tetragonal Cd₂ScPd₃ [P4/mmm]
functional: HSE
electronic density of states near the Fermi level (within about 0.2 eV): 0.283 states/eV per atom

trigonal Pt₂Tl₃ [P3̄m1]
functional: HSE
electronic density of states near the Fermi level (within about 0.2 eV): 0.189 states/eV per atom
shear modulus (VRH average): 17.00 GPa
Young's modulus (Voigt–Reuss–Hill average): 47.92 GPa
C11: 95.77 GPa
C12: 79.68 GPa
C13: 72.17 GPa

Zr2PbB [R-3m]
functional: r²SCAN
electronic density of states near the Fermi level (within about 0.2 eV): 0.291 states/eV per atom
average Fermi velocity: 6.458 10⁵ m/s

Sr2Pd4ZnSi3 [P-4m2]
functional: GGA-PBEsol
electronic density of states near the Fermi level (within about 0.2 eV): 0.510 states/eV per atom

Co2Sn3Pb [Fmm2], on the lattice of Rh2Sn3Pb
functional: GGA-PBEsol
electronic density of states near the Fermi level (within about 0.2 eV): 0.653 states/eV per atom
shear modulus (VRH average): 36.37 GPa
Young's modulus (Voigt–Reuss–Hill average): 92.91 GPa
Hill-averaged Poisson ratio: 0.277
longitudinal wave velocity of the polycrystalline aggregate: 3.532 km/s
vt (polycrystal): 1.960 km/s

PdAu3Ga6 [P3m1], at 12 GPa
functional: MS-PBEl
electronic density of states near the Fermi level (within about 0.2 eV): 0.269 states/eV per atom

tetragonal Mg₂Sc₂Ti [I4/mmm], shear strain of +0.75% between the [001] and [110] directions
functional: MVS
electronic density of states near the Fermi level (within about 0.2 eV): 0.599 states/eV per atom

monoclinic IrGeTe₄ [P2/m]
functional: r2SCAN+rVV10
electronic density of states near the Fermi level (within about 0.2 eV): 0.356 states/eV per atom
shear modulus (VRH average): 33.50 GPa
Young's modulus (Voigt–Reuss–Hill average): 84.87 GPa
Hill-averaged Poisson ratio: 0.267
longitudinal wave velocity of the polycrystalline aggregate: 3.537 km/s
vt (polycrystal): 1.994 km/s

tetragonal ZrRh₆Al [P4/mmm]
functional: GGA-PBEsol
electronic density of states near the Fermi level (within about 0.2 eV): 0.798 states/eV per atom

orthorhombic Sr₂IrRhZn₄ [Amm2], in the unit cell of Ca₂IrRhZn₄
functional: GGA-PBEsol
electronic density of states near the Fermi level (within about 0.2 eV): 0.437 states/eV per atom

orthorhombic MgCu₂ZnO₄ [Pmm2]
functional: rev-vdW-DF2
electronic density of states near the Fermi level (within about 0.2 eV): 0.352 states/eV per atom

cubic Ba₂FePbO₆ [Fm3̄m], 9 GPa
functional: TM
remark: not the ground state
electronic density of states near the Fermi level (within about 0.2 eV): 0.144 states/eV per atom
DOS spin polarization near EF: -36.91 %
maximum spin magnetic moment on a single atom: 2.781 Bohr magnetons

tetragonal YPt₂B₂C (yttrium platinum borocarbide) [I4/mmm], +2% uniaxial deformation along [001]
functional: r2SCAN+SOC
electronic density of states near the Fermi level (within about 0.2 eV): 0.353 states/eV per atom
E_strain: 4.989 meV atom⁻¹
stress along the uniaxial loading direction (positive for tension): 6.300 GPa

cubic titanium trialuminide, +0.75% (001) biaxial strain
functional: r²SCAN
electronic density of states near the Fermi level (within about 0.2 eV): 0.556 states/eV per atom
average Fermi velocity: 5.376 10⁵ m/s
E_strain: 1.184 meV atom⁻¹
average in-plane normal stress (+ tensile, − compressive): 1.751 GPa

tetragonal BaAg₂InSe₄ [I4̄2m]
functional: MS0
electronic density of states near the Fermi level (within about 0.2 eV): 0.311 states/eV per atom

Zr3Se [Cmcm], +3% uniaxial strain along [010]
functional: HSE
electronic density of states near the Fermi level (within about 0.2 eV): 0.460 states/eV per atom
E_strain: 9.627 meV atom⁻¹
stress along the uniaxial loading direction (positive for tension): 4.822 GPa

Hf3Rh [Cmcm]
functional: mBEEF
electronic density of states near the Fermi level (within about 0.2 eV): 0.841 states/eV per atom

HfCr3N2 [P4mm]
functional: GGA-PBEsol
remark: doubtful
electronic density of states near the Fermi level (within about 0.2 eV): 0.415 states/eV per atom
DOS spin polarization near EF: -16.46 %
shear modulus (VRH average): 150.1 GPa
Young's modulus (Voigt–Reuss–Hill average): 371.0 GPa
C11: 448.9 GPa
C12: 147.3 GPa

tetragonal CaZn₃In [I4mm], +2% (100) biaxial strain
functional: GGA-PBEsol
electronic density of states near the Fermi level (within about 0.2 eV): 0.441 states/eV per atom
E_strain: 3.529 meV atom⁻¹
average in-plane normal stress (+ tensile, − compressive): 1.443 GPa

SrNiSi2 [Cmcm], on the lattice of SrNiGe2
functional: GGA-PBEsol
electronic density of states near the Fermi level (within about 0.2 eV): 0.508 states/eV per atom

tetragonal CaIrAl₄Si₂ [P4/mmm], shear strain of +3.6% between the [100] and [001] directions
functional: SOGGA
electronic density of states near the Fermi level (within about 0.2 eV): 0.203 states/eV per atom
E_strain: 4.438 meV atom⁻¹
shear stress σs: 2.230 GPa

orthorhombic HfNb₂P [Cmcm]
functional: BEEF-vdW
electronic density of states near the Fermi level (within about 0.2 eV): 0.458 states/eV per atom

orthorhombic Fe₂PtAu₃Ir₂ [Pmmm], +1.6% (010) biaxial strain
functional: v2-sregTM
electronic density of states near the Fermi level (within about 0.2 eV): 0.846 states/eV per atom
DOS spin polarization near EF: -45.72 %
maximum spin magnetic moment on a single atom: 3.231 Bohr magnetons

orthorhombic Ga₃AlNBi₃ [Pmm2]
functional: WC
electronic density of states near the Fermi level (within about 0.2 eV): 0.458 states/eV per atom